DFT results

At the r2SCAN+D3(BJ) level, SnS2 (space group R-3m) shows a Hill shear modulus of 22.68 GPa, an E_VRH of 56.19 GPa, a C11 of 136.6 GPa, a C12 of 33.51 GPa and a C13 of 10.68 GPa.
At the PET-OMat-S (machine-learned potential) level, YLi2Sn2 (space group P4/nmm) shows a Hill shear modulus of 21.42 GPa, an E_VRH of 55.10 GPa, a C11 of 65.80 GPa, a C12 of 51.70 GPa, a C13 of 26.58 GPa and a C33 of 55.77 GPa.
At the PET-OMat-S (machine-learned potential) level, ScPS2Se2 (space group P1) shows a Hill shear modulus of 13.84 GPa, an E_VRH of 34.53 GPa, a Hill-averaged Poisson ratio of 0.247, a longitudinal acoustic velocity (polycrystalline average) of 3.600 km s⁻¹, a transverse elastic wave velocity in the polycrystal of 2.087 km s⁻¹ and an elastic Debye temperature θD of 232.9 K.
According to PET-OMat-S (machine-learned potential), orthorhombic GeSc4Se3 (space group No. 65) has a Hill shear modulus of 45.16 GPa, an E_VRH of 113.4 GPa, a Hill-averaged Poisson ratio of 0.255, a longitudinal acoustic velocity (polycrystalline average) of 5.304 km s⁻¹, a transverse elastic wave velocity in the polycrystal of 3.041 km s⁻¹ and an elastic Debye temperature θD of 365.7 K.
At the PET-OMat-S (machine-learned potential) level, hexagonal FeHf3Sb2Zr3 (space group No. 189) shows a Hill shear modulus of 57.06 GPa, an E_VRH of 146.4 GPa, a C11 of 184.4 GPa, a C12 of 80.53 GPa, a C13 of 81.03 GPa and a C33 of 159.3 GPa.
According to PBEsol, rhombohedral AlFe3Mg2 (space group No. 166) has a Hill shear modulus of 61.56 GPa, an E_VRH of 154.1 GPa, a C11 of 181.5 GPa, a C12 of 70.87 GPa, a C13 of 55.86 GPa and a C33 of 203.3 GPa.
At the PET-OMat-S (machine-learned potential) level, InGa4N2As3 (space group Imm2) shows a Hill shear modulus of 42.28 GPa, an E_VRH of 108.2 GPa, a Hill-averaged Poisson ratio of 0.279, a HV (empirical estimate) of 6.384 GPa, a longitudinal acoustic velocity (polycrystalline average) of 4.962 km s⁻¹ and a transverse elastic wave velocity in the polycrystal of 2.746 km s⁻¹.
According to GFN1-xTB (tight binding), tetragonal Al4BiP3 (space group No. 121) (using the Ga4P3Bi cell parameters) has a Hill shear modulus of 25.07 GPa, an E_VRH of 63.80 GPa, a C11 of 70.69 GPa, a C12 of 35.12 GPa, a C13 of 34.46 GPa and a C33 of 71.48 GPa.
At the PET-OMat-S (machine-learned potential) level, cubic NbPt3 (space group No. 221) shows a Hill shear modulus of 79.18 GPa, an E_VRH of 214.6 GPa, a C11 of 330.7 GPa, a C12 of 204.9 GPa, a C44 of 92.35 GPa and a Hill-averaged Poisson ratio of 0.355.
At the PBEsol level, rhombohedral AlNSeZn (space group No. 160) shows a Hill shear modulus of 49.50 GPa, an E_VRH of 129.1 GPa, a C11 of 189.7 GPa, a C12 of 65.88 GPa, a C13 of 61.68 GPa and a C33 of 233.5 GPa.
At the PET-MAD-S 1.6 (machine-learned potential) level, cubic Br6Rb2Ta (space group No. 225) (using the Cs2TaBr6 cell parameters) shows a Hill shear modulus of 5.87 GPa, an E_VRH of 14.46 GPa, a C11 of 14.94 GPa, a C12 of 5.94 GPa, a C44 of 7.02 GPa and a Hill-averaged Poisson ratio of 0.230.
At the PET-OMAD-S (machine-learned potential) level, monoclinic Pb5S2Se2Te (space group No. 12) shows a Hill shear modulus of 23.21 GPa, an E_VRH of 59.91 GPa, a Hill-averaged Poisson ratio of 0.291, a longitudinal acoustic velocity (polycrystalline average) of 3.108 km s⁻¹, a transverse elastic wave velocity in the polycrystal of 1.688 km s⁻¹ and an elastic Debye temperature θD of 184.1 K.